Calculated properties

compound & symmetry & case & method & remark & surface energy [J/m²] \\
\hline
Pt$_{2}$PdGe$_{4}$ & R-3m, #166 & (11-20) face, 4.0 Å film & DFT (r2SCAN) & - & 0.90 \\
FrK$_{2}$As & Fm-3m, #225 & (110) face, 11.7 Å film & r2SCAN+D4 & - & 0.30 \\
Mn$_{2}$Ni$_{4}$Zn$_{3}$ & C2/m, #12 & (001) face, 14.7 Å film & hybrid DFT (HSE06) & doubtful: it includes the strain energy of another functional's geometry & 1.51 \\
V3SiC & Cmcm & (110) surface, 11.5 Å film & vdW-DF2 & doubtful: it includes the strain energy of another functional's geometry & 2.35 \\